According to r2SCANh, monoclinic Ag2HgSnSe2Te2 (C2, No. 5) has a calculated band gap of 0.4 eV. According to GGA-PBEsol, Mn3Co5Ni2 (P3m1) (on the lattice of Mn3Co5Pd2) has a calculated band gap of 0.0 eV. At the r2SCAN0 level, tetragonal La5AgS8 (I-4, No. 82) (-0.8% biaxial strain parallel to (100)) shows a calculated band gap of 3.4 eV. At the HSE level, A15 Ta3Au shows a calculated band gap of 0.0 eV. Measurements on Ta3Au (Pm-3n) find a band gap of 0 eV (A15, a metal, no gap). At the GGA-PBEsol level, rhombohedral Al4Si3GeO14 (R-3m, No. 166) shows a calculated band gap of 2.5 eV. According to HSE, Pb3CdSnTe5 (R3m) (+0.8% biaxial strain in the (0001) plane) has a calculated band gap of 0.8 eV. At the r²SCAN level, rhombohedral MgZrO3 (R-3c, No. 167) shows a calculated band gap of 4.7 eV. At the HSE level, monoclinic AgNbO3 (C2/m, No. 12) shows a calculated band gap of 3.1 eV. Measurements on AgNbO3 (phase not stated) find a band gap of 2.8 eV (approximate).